Computed values

According to r2SCAN-D4//PBE0-D3(BJ), the gas-phase reaction TiBr2 → TiBr + Br has a ΔH_diss(298 K) of the bond of 417.8 kJ mol⁻¹.
At the ωB97M-V//PBE0-D3(BJ) level, the gas-phase reaction P(NCO)3 → P(NCO)2 + NCO (remark: not checked against measurements) shows a ΔH_diss(298 K) of the bond of 355.1 kJ mol⁻¹, a Gibbs free energy of reaction at 298 K and 1 bar of 304 kJ mol⁻¹, a Gibbs free energy of reaction at 500 K and 1 bar of 268 kJ mol⁻¹ and a Gibbs free energy of reaction at 700 K and 1 bar of 231 kJ mol⁻¹.